First-principles data

compound  symmetry  case  functional  formation energy per atom [eV/atom]  experimental value
Ga3Mg2Y3  P6_3/mcm  -  PBE  -0.4  -
VK2F6  C2/m  -  r2SCAN+U  -3.2  -
CoFe2O4  P4122  -  HSE06  -1.7  CoFe2O4 (Fd-3m): formation enthalpy -1089 kJ/mol (298 K)
CrTa2B6  P6/mmm  -  r2SCAN  -0.6  -
TlCs2PBr6  Fm-3m  -  r2SCAN  -1.2  -
InLiSe2  Ibam  -  r2SCAN+rVV10  -0.9  -
HgAs2O6  P-31m  -  HSE06  -1.0  -
Re3La5N11  P4/mmm  -  r2SCAN  -1.1  -
IrHf2I2  R-3m  -  r2SCAN+rVV10  -0.9  -
TcLiO4  P2/c  -  r2SCAN  -1.7  -
MnCo2PtN  P4/mmm  -  r2SCAN  -0.3  -
Cr3GeN  P-42_1m  -  PBE  -0.3  -
LiGeP  R3m  -  rev-vdW-DF2  -0.3  -
K2Mn2(SO4)3  P213  -  r2SCAN+U+rVV10  -1.9  -
IrNiSr2O6  I4/m  -  r2SCAN  -1.9  -
AlGaGd  P6_3/mmc  -  r2SCAN  -0.6  -
Y2SiBr2  R-3m  -  r2SCAN+rVV10  -1.6  -
CoNiYSrO5  P4mm  -  r2SCAN  -2.3  -
Mn2Sr2O5  Pbam  -  r2SCAN  -2.6  -
zinc-blende PdH  -  -  r2SCAN  -0.1  -
NbCoB  Pnma  no spin  r2SCAN  -0.5  -
TiFr2F6  Fm-3m  -  HSE06  -3.4  -
Sn2InRbSe6  P1  -  r2SCAN  -0.7  -
K4ZnTe3O12  R-3m  -  r2SCAN  -1.4  -
kuksite (Pb3Zn3TeO14P2)  -  -  r2SCAN+rVV10  -1.9  -
MnCdS2  R3m  -  HSE06  -1.0  -
AuKS2  P4/mbm  -  r2SCAN+rVV10  -0.7  -
SiH3Br  Cmc2_1  -  r2SCAN+D4  -0.2  -
CrCe2N3  Immm  -  PBE  -1.3  -
CuPS  C2/c  -  HSEsol  -0.3  -
Sn2AlYb2Li  P-6m2  -  r2SCAN  -0.6  -
AlHg3Cl4  P-1  -  r2SCAN+D4  -1.1  -